First-principles data

Within r²SCAN+rVV10, orthorhombic cesium vanadium telluride (Cs3VTe4) [Pnma, orthorhombic] is found to have a formation energy of -0.99 eV per atom. Within r2SCAN, cubic nickel zinc germanide (NiZnGe) [F-43m, cubic] is found to have a formation energy of -0.16 eV per atom. ScNbO4 [P21] was studied in HSE06, where its formation energy equals -3.19 eV per atom. Within r²SCAN+U, triclinic Cr4GeO18Ti5 [P1, triclinic] is found to have a formation energy of -2.79 eV per atom. Within r²SCAN+rVV10, monoclinic Bi6Sb2SeSn [C2, monoclinic] is found to have a formation energy of -0.05 eV per atom. Within r2SCAN, Ruddlesden-Popper Ba2O4Ru is found to have a formation energy of -2.26 eV per atom. Within r2SCAN, monoclinic O3Si [C2/c, monoclinic] is found to have a formation energy of -1.84 eV per atom. hexagonal intermetallic BaPtAl [P63/mmc, hexagonal] was studied in vdW-DF3-opt2, where its formation energy equals -0.77 eV per atom. RbZnBrCl2 [Pnma] was studied in r2SCAN, where its formation energy equals -1.65 eV per atom. BiNbMo4O16 [Pma2] was studied in r2SCAN, where its formation energy equals -2.07 eV per atom. trigonal Cu2Li4SeTe2 [P-3m1, trigonal] was studied in r²SCAN+D4, where its formation energy equals -0.81 eV per atom. Within optB86b-vdW, LaZnSb2 [P21/c] is found to have a formation energy of -0.71 eV per atom. Within r²SCAN+U, tetragonal titanium vanadium oxide (TiVO4) [I41md, tetragonal] is found to have a formation energy of -2.86 eV per atom. In the lab, SiC (F-43m) shows a formation enthalpy of -0.338 eV/atom (cubic, beta, 298.15 K). 3C-silicon carbide [F-43m, cubic] was studied in r²SCANh, where its formation energy equals -0.32 eV per atom. monoclinic NNbO3Zr [P21/c, monoclinic] was studied in HSE06, where its formation energy equals -2.68 eV per atom. Mg3B4H2 [P-3m1] was studied in vdW-DF3-opt2, where its formation energy equals -0.11 eV per atom. When GaSe (phase not stated) is measured, the formation enthalpy is -38 kcal/mol (298 K). Within HSE06+D3, γ-GaSe [R3m] is found to have a formation energy of -0.67 eV per atom. KInSb4 [C2] was studied in r²SCAN+rVV10, where its formation energy equals -0.25 eV per atom. When SiO2 (alpha quartz, P3121) is measured, the formation enthalpy is -910.94 kJ/mol. SiO2 [Fddd] (no spin) was studied in r2SCAN, where its formation energy equals -2.89 eV per atom. Within HSEsol, double half-Heusler Ti2FeNiSb2 [I-42d] is found to have a formation energy of -0.58 eV per atom. hexagonal dysprosium tantalum boride (DyTaB4) [P6/mmm, hexagonal] was studied in r2SCAN, where its formation energy equals -0.82 eV per atom. Within r²SCAN+rVV10, orthorhombic rubidium lithium bromide (Rb3LiBr4) [Pmmn, orthorhombic] is found to have a formation energy of -1.91 eV per atom. orthorhombic intermetallic Ac3Os [Fddd, orthorhombic] was studied in r2SCAN, where its formation energy equals -0.10 eV per atom. Within r²SCAN+rVV10, monoclinic SSe3Sn4 [Pm, monoclinic] is found to have a formation energy of -0.49 eV per atom. Within HSE06, K3As4OBr2Cl4F7 [P1] is found to have a formation energy of -1.78 eV per atom. Within HSE06, rhombohedral strontium platinum arsenide (Sr3PtAs2) [R-3c, rhombohedral] is found to have a formation energy of -1.23 eV per atom. trigonal AlAsSi6 [P3m1, trigonal] was studied in r2SCAN, where its formation energy equals -0.13 eV per atom. Within r2SCAN, FeBe2Al4 [Cmcm] is found to have a formation energy of -0.05 eV per atom. Within r2SCAN, tetragonal CaCuFTe [P4/nmm, tetragonal] is found to have a formation energy of -2.05 eV per atom. Within r2SCAN, monoclinic GdO6SrTiV [P21, monoclinic] is found to have a formation energy of -3.34 eV per atom. In experiments on Sc2W3O12 (Pbcn), the formation enthalpy is -4657 kJ/mol. cubic scandium tungstate [P213, cubic] was studied in r2SCAN, where its formation energy equals -2.79 eV per atom. Hf2TiSnB4 [P-6m2] was studied in r2SCAN, where its formation energy equals -0.89 eV per atom.